With HSE06-D3(BJ)//r2SCAN+rVV10, we obtain for the etch step (*O)2SiF2 + COF2(g) → (*O)SiF3 + *OCOF (COF2 breaking the Si-O back bond; once the site has reacted with 1 HF) on amorphous SiO2 with 4.1 OH per nm² (at the Si that starts bonded to F at 1.57, F at 1.58, O at 1.59 and O at 1.61 Å, whose 1.61 Å bond breaks, 1.45 nm² cell) (remark: not checked against measurements; one patch of a glass that a learned potential made; one site of one small amorphous model; the surface is metastable, as it has a lower form) a binding energy of the reactant to the surface (negative if bound) of -0.53 eV, a product energy relative to the separated reactants of -0.50 eV and a ΔE_rxn (separated reactants → product, best site found) of -0.78 eV.
With LAK ΔSCF on r2SCAN geometries, we obtain for an O atom (neighbours Ga at 1.76 Å (which has 3 O), In at 2.08 Å (5 O), Zn at 2.11 Å (4 O); 3.23 Å from the defect) at an O vacancy (charge +2; the missing O was bonded to 2 Ga and 2 Zn; nearest metals Zn at 2.4 Å, Ga at 2.4 Å, Zn at 2.5 Å, Ga at 3.0 Å and Zn at 3.1 Å) in amorphous indium gallium zinc oxide with an atomic ratio of In:Ga:Zn = 1:3:6 (remark: not checked against measurements; a learned potential made the glass; without the cell's charged background, about 0.2 eV higher per unit of positive charge) an O 1s core-level binding energy shift relative to the O average in the defect-free film of 0.33 eV.
With harmonic transition-state theory on optB88-vdW//rev-vdW-DF2, we obtain for the reaction Mo((CH3)3CN)2(N(CH3)2)N* → Mo((CH3)3CN)2(N(CH3)2)* + N* on Mo/N-terminated β-Mo2N(001) (remark: the same calculation in rev-vdW-DF2 missed its lab check on barriers; the program warned about an electronic state) a log10(kf/s⁻¹) at 200 °C of 2.8, a log10(kf/s⁻¹) at 300 °C of 4.6, a log10(kf/s⁻¹) at 400 °C of 5.9 and a log10 of the reverse reaction rate per site in s⁻¹ at unit coverages and 300 °C of 3.3.
With rev-vdW-DF2, we obtain for OH on Cl-precovered Mo(110) (8.9 Cl/nm²) (surface cell area 1.12 nm²) (remark: the layer rearranges into a higher form than its reference, and a lower one may exist) a net atoms-in-molecules (AIM) charge of the adsorbate of -0.59 e, a ΔWF on adsorption of -0.03 eV and a wavenumber of the stiffest harmonic adsorbate mode of 3539 cm^-1.
Calculations on an O atom (bonded to 3 In and 1 Ga; 2.43 Å from the defect) at an O vacancy (charge +2; the missing O was bonded to 2 In, 1 Ga and 1 Zn; nearest metals Zn at 2.2 Å, Ga at 2.4 Å, In at 2.4 Å, In at 2.6 Å and Zn at 3.5 Å) in amorphous indium gallium zinc oxide with an atomic ratio of In:Ga:Zn = 2:1:1 with LAK on r2SCAN geometries (remark: such values missed their lab check; a learned potential made the glass) yield a C_Q(¹⁷O) of 4.12 MHz.
Calculations on the reaction AlH3F* + TiF3* → TiHF3* + AlH2F* on Al-terminated Al3Ti(110) with r2SCAN+rVV10//rev-vdW-DF2 (remark: this method puts whole depositions too far uphill; may include the slab's own magnetism) yield a reaction energy with each species adsorbed separately of -0.53 eV.
Calculations on an unsupported 8-cation-layer HfO₂ (112) slab cleaved from the tetragonal P42/nmc phase (Miller indices referred to a 3.6 × 3.6 × 5.2 Å cell, 3 H₂O adsorbed per 36 Å² surface cell on each side) with one-shot HSE06 on r2SCAN+rVV10 orbitals and geometries (remark: this method missed its lab check; it may have no barrier to the lower form; some molecules are loosely bound and turn easily; sensitive to the arrangement of H; only metastable; the k-mesh can miss a band edge) yield an IP (bulk VBM, average of both sides) of 7.00 eV.
Calculations on an In atom (bonded to 5 O and 1 H; to 5 O without the defect; 1.81 Å from the defect) at interstitial H (charge -1; as H on metal; nearest metals Zn at 1.8 Å, In at 1.8 Å, Ga at 2.3 Å, Zn at 2.6 Å and In at 3.5 Å) in amorphous indium gallium zinc oxide with an atomic ratio of In:Ga:Zn = 3:1:2 with DFT (r2SCAN) (remark: not checked against measurements; a learned potential made the glass; usually not the lowest form at this charge; without the cell's charged background, about 0.2 eV higher per unit of positive charge; with the core hole its sign may differ) yield an initial-state indium 1s core-electron binding energy minus its mean value in the film without defects of -0.33 eV and an initial-state In 1s core-level binding energy shift relative to the same atom in the defect-free structure of -0.20 eV.
Calculations on the reaction SiPh(OMe)3 → C9H13O3Si* + H* (by C-H scission; SiPh(OMe)3 = trimethoxy(phenyl)silane) on Cu(111) (clean surface) (in-plane cell area 1.48 nm², pressure of the gas 10 Pa) with transition-state theory on rev-vdW-DF2//r2SCAN+rVV10 (remark: this method missed its lab check on sticking probabilities; assumes that the H is carried off) yield a log10 of the net turnover frequency in s⁻¹ at 150 °C, neglecting competing reactions of -7.6, a log10 of the net turnover frequency in s⁻¹ at 250 °C, neglecting competing reactions of -6.6, a log10 of the net turnover frequency in s⁻¹ at 350 °C, neglecting competing reactions of -5.9 and a log10 of the net turnover frequency in s⁻¹ at 450 °C, neglecting competing reactions of -5.3.
Calculations on an isolated pair of neutral Pt and Bi atoms (lowest electronic state found, head-on collision, by centre-of-mass energy) with scalar-relativistic PBE0 (remark: not checked against measurements; lacks spin-orbit coupling, which matters here) yield a minimum approach distance at an energy of 1 eV of 1.984 Å, a minimum approach distance at an energy of 3 eV of 1.914 Å, a minimum approach distance at an energy of 10 eV of 1.769 Å, a minimum approach distance at an energy of 30 eV of 1.575 Å and a minimum approach distance at an energy of 100 eV of 1.315 Å.
With transition-state theory with Eckart tunneling on r2SCAN-D4//ωB97X-D3(BJ), we obtain for vapor-phase N₂H₄ addition to MoOCl₄ producing Mo(NH₂NH)(OH)Cl₄ (remark: not checked against measurements; may be far slower at low pressure) a log₁₀ of the rate coefficient in cm³ molecule⁻¹ s⁻¹ at 100 °C in the high-pressure limit of -18.8, a log₁₀ of the rate coefficient in cm³ molecule⁻¹ s⁻¹ at 200 °C in the high-pressure limit of -18.2, a log₁₀ of the rate coefficient in cm³ molecule⁻¹ s⁻¹ at 300 °C in the high-pressure limit of -17.6 and a log₁₀ of the rate coefficient in cm³ molecule⁻¹ s⁻¹ at 400 °C in the high-pressure limit of -17.2.
With rev-vdW-DF2, we obtain for cyclo[C(CH)CHCHCHCH]* on Si-terminated PtSi(011) (lattice axes b < a < c) (remark: this method missed its lab check) a ΔE_form (ref. CH₄(g) and H₂(g)) of 6.25 eV.
With B3LYP-D4/C-PCM with no outer waters, we obtain for aqueous [Ru(C6H4O2)(H2O)4] (octahedral, singlet, ligand bound by 2 phenolic O; ligand, in any protonation state: catecholate) a bond length from Ru to the ligand's phenolic O of 2.066 Å, a shortest Ru–O(water) distance of 2.152 Å and a longest Ru–O(H2O) bond of 2.209 Å.
With r2SCAN + a Boltzmann size-effect model, we obtain for L12 Al₃Lu [Pm-3m, no. 221] (single-crystalline, (001) top surface, in-plane current with I ⟂ [100], specularity parameter p = 0 at all surfaces) (remark: not checked against measurements; its bulk resistivity comes from a calculation that missed its lab check) a film resistivity ρ at t = 5 nm, T = 295 K of 18.6 uOhm cm, a film resistivity ρ at t = 10 nm, T = 295 K of 13.4 uOhm cm and a film resistivity ρ at t = 20 nm, T = 295 K of 10.2 uOhm cm.
Calculations on the 11 non-hydroxyl O atoms (those within 4 Å of the defect) at interstitial H (charge -1; as a hydroxyl; nearest metals Zn at 2.3 Å, In at 2.5 Å, Ga at 2.6 Å, In at 2.8 Å and In at 3.4 Å) in amorphous indium gallium zinc oxide with an atomic ratio of In:Ga:Zn = 3:2:1 with DFT (r2SCAN) (remark: not checked against measurements; a learned potential made the glass; it may ionize in a larger cell; metals trap two of the electrons, and in HSE06 such forms are almost never as stable as charge +1; without the cell's charged background, about 0.2 eV higher per unit of positive charge) yield an average initial-state O 1s BE shift vs. the same atoms in the defect-free cell of 0.05 eV.
Calculations on wurtzite GaN with Mg on 25% of the cation sites and Zr on 25% of the cation sites (stress-free, one quasi-random Ga24Mg12Zr12N48 cell, single domain) with DFT (r2SCAN) (remark: the same calculation in r2SCAN+rVV10 missed its lab check) yield a 33 component of the piezoelectric strain tensor d of 26.3 pm/V, a 31 component of the piezoelectric strain tensor d of -9.2 pm/V, a 15 component of the piezoelectric strain tensor d of -3.2 pm/V and an effective piezoelectric coefficient d33,f of a clamped film along c of 14.56 pm/V.
Calculations on gaseous WH4⁻ (quartet, anion of: tungsten tetrahydride) with ωB97X-D3(BJ) yield a Hirshfeld charge q(W) of -0.14 e, a Hirshfeld charge on each H atom of -0.22 e, a Hirshfeld Nα − Nβ for the W atom of 2.81 and a Hirshfeld Nα − Nβ for each H atom of 0.05.
With r2SCAN+rVV10, we obtain for polar orthorhombic ZrO₂ (space group 29) with cation-site La at 6.25% and compensating O vacancies on 1.56% of the O sublattice ((001) film, -1% biaxial strain, Zr₃₀La₂O₆₃ SQS cell, single domain, axis 1 = long axis, axis 3 ∥ P (fluorite reference)) (remark: not checked against measurements) an effective thin-film piezoelectric coefficient d33,f (substrate-clamped, along the surface normal) of -3.94 pm/V.
With r2SCAN+rVV10, we obtain for polar orthorhombic HfO₂ (space group 29) with cation-site Mg at 6.25% and compensating O vacancies on 3.12% of the O sublattice ((111) film, biaxial strain ε = +2%, one quasi-random cation arrangement in a Hf₃₀Mg₂O₆₂ cell) a cell volume normalized per cation site of 33.70 Å3, an avg. polar displacement of anions vs. ideal fluorite lattice sites of 0.227 Å and a (σxx + σyy)/2 with z along the plane normal, tensile positive of 6.0 GPa.
With HSE06 (relaxed in HSE06) + transition-state theory with r2SCAN prefactors, we obtain for V_O defect in amorphous In-Ga-Zn oxide, In/Ga/Zn = 10/1/1 (N = 177 atoms, sample 1) (remark: a learned potential made the glass; not checked against measurements) a log10 of the defect diffusion coefficient in cm²/s for charge state +2 at 100 °C of -18.9, a log10 of the defect diffusion coefficient in cm²/s for charge state +2 at 200 °C of -15.1, a log10 of the defect diffusion coefficient in cm²/s for charge state +2 at 300 °C of -12.7 and a log10 of the defect diffusion coefficient in cm²/s for charge state +2 at 400 °C of -11.0.
Calculations on the dissociation of SiI₃OC(CH₃)(CHC(CH₃)(O))* into acac* and SiI₃* on Si-terminated IrSi(011) (b < a < c setting) (acac: acetylacetonate) with rev-vdW-DF2 (remark: not checked against measurements; a lower, chelated state may have been missed) yield a reaction energy with each species adsorbed separately of -1.00 eV.
With DFT (r2SCAN), we obtain for BaRu₂Ge₂ [Fddd, no. 70] (r2SCAN-optimized geometry with lattice parameters a < b < c) a Fermi velocity averaged over the Fermi surface of 3.13 ×10⁵ m/s.
Calculations on the surface reaction SiCl₂CH₃(a) → SiClCH₃(a) + Cl(a) on the Si termination of TiSi(210) (unit cell axes b < c < a) with optB88-vdW//rev-vdW-DF2 (remark: the same calculation in rev-vdW-DF2 missed its lab check) yield a barrier height from the adsorbed reactant to the transition state of 0.11 eV.
With rev-vdW-DF2, we obtain for the reaction MoOBr* → MoO* + Br* on Si-terminated Mo3Si(110) (remark: this method puts whole depositions too far uphill) a reaction energy with each species adsorbed separately of 0.54 eV.
With rev-vdW-DF2, we obtain for the reaction CH3N(CH2)CH3* → CH3N(CH2)CH2* + H* on Pt(111) (remark: not checked against measurements) a reaction energy with each species adsorbed separately of -0.15 eV.
Calculations on an O atom (bonded to 2 In and 2 Zn; 3.15 Å from the defect) at an O vacancy holding one H (charge -1; as H on metal; the missing O was bonded to 2 In and 2 Zn; nearest metals Zn at 1.6 Å, In at 1.9 Å, Zn at 2.3 Å, In at 2.8 Å and Zn at 3.5 Å) in amorphous indium gallium zinc oxide with an atomic ratio of In:Ga:Zn = 1:1:2 with DFT (r2SCAN) (remark: such values missed their lab check; a learned potential made the glass; metals trap two of the electrons, and in HSE06 such forms are almost never as stable as charge +1) yield a C_Q(¹⁷O) of 1.51 MHz and a η (EFG) of 0.84.
With DD-PBE0 on HSE06 geometries, we obtain for substitutional molybdenum in diamond cubic Si [Fd-3m, no. 227] (charge -1, spin 1/2, about D2d symmetry, nucleus: Si with 4 Si at 2.35 to 2.36 Å, 5.94 Å from the atom with the most spin, mean of 4 alike) a Voronoi spin population of the atom of 0.003 electrons.
Calculations on thermal ALD of Ru on Ru(0001) from Ru(C6H6)(chd), then H2O (doses: 10 Pa for 2 s then 100 Pa for 10 s, with 5 s purges, chd: 1,3-cyclohexadiene) with a mean-field microkinetic model on r2SCAN+rVV10//rev-vdW-DF2 (worse than guessing on published processes) (remark: this model missed its lab check; the model has no sink for the precursor's carbon, so any that stays limits growth; self-limited growth; growth that counts as self-limited may still rise with the dose) yield a net growth per cycle (GPC) of Ru at 400 °C of 2.3 atoms/nm².
With DFT (r2SCAN), we obtain for (La, Ta) co-doped monoclinic ZrO₂ (P21/c) with 6.25% La and 6.25% Ta on the cation sites (epitaxially strained to the (001) plane of the polar phase at 0% biaxial strain, in its own lowest-energy orientation, single Zr₂₈La₂Ta₂O₆₄ SQS) (remark: not checked against measurements) a one third of the trace of the static dielectric tensor at fixed strain of 21.8, a static εzz at fixed strain, z along the film normal, the long axis along z and the twofold axis normal to z of 17.8, a mean electronic dielectric constant of 4.90, a minimum principal value of the static relative permittivity tensor at fixed strain of 17.5, an intermediate principal static κ at fixed strain of 23.7 and a largest principal static dielectric constant at fixed strain of 24.3.
Calculations on the band of the bend of NH bonded to three Ti (the 2nd highest in wavenumber of 3 such; 10 modes per cell) on TiN(111), with a full layer of NH in the places of the next N (cell area 0.9 nm²) with DFT-PBEsol (remark: such values missed their lab check in r2SCAN+rVV10; an idealized termination; less sure, as it couples to atoms that were held) yield an intensity-weighted mean harmonic frequency of 612 cm^-1.
With hybrid DFT (HSE06), we obtain for an antimony substitutional on gallium in InGaZnO₄ [P2/m, no. 10] (Ga and Zn ordered in rows, charge +1, spin 1/2, about Cs symmetry, nucleus: O with 1 Sb at 2.02 Å and 3 In at 2.25 to 2.27 Å, 2.02 Å from the atom with the most spin) (remark: this charge is never the stable one) an integrated p spin density inside the atomic PAW sphere of 0.072 electrons.
With CCSD(T)//PBE0-D3(BJ), we obtain for the gas-phase reaction HfCl3(NH2) → HfCl3 + NH2 (remark: not checked against measurements) a BDE at 298 K of 446.1 kJ mol⁻¹.